Calculated properties

r2SCAN+U+rVV10 run on Cs3TlCo2Br8 in P-3m1 finished: max. atomic-sphere spin moment ms = 2.57 μB
r2SCAN+rVV10 run on monoclinic C14H14CoN8O2 in P21/c finished: max. atomic-sphere spin moment ms = 2.47 μB, mean spin-splitting energy over the uppermost 1 eV of the occupied bands = 0.021 eV, splitting between spin-up and spin-down bands averaged over the bottom 1 eV of empty states = 0.023 eV, E(best non-AM order) − E(best AM order) = 0.0 meV per magnetic atom
r2SCAN+U run on rhombohedral Co5AlO8 in R-3m finished: max. atomic-sphere spin moment ms = 2.46 μB
r2SCAN+U run on monoclinic Ba3CrHf2O9 in C2/m finished: max. atomic-sphere spin moment ms = 1.72 μB
r2SCAN+U run on SrCu4TiO(PO4)4 in P4212 finished: max. atomic-sphere spin moment ms = 0.73 μB, mean spin-splitting energy over the uppermost 1 eV of the occupied bands = 0.005 eV, splitting between spin-up and spin-down bands averaged over the bottom 1 eV of empty states = 0.005 eV, E(best non-AM order) − E(best AM order) = 0.0 meV per magnetic atom
r2SCAN run on La3AuSi3 in Imm2 finished: max. atomic-sphere spin moment ms = 0.20 μB
r2SCAN run on tetragonal Sc4CoNi3 in P4/mmm finished: max. atomic-sphere spin moment ms = 1.31 μB
r2SCAN run on Yb4Bi3O12 in P1 finished: max. atomic-sphere spin moment ms = 0.92 μB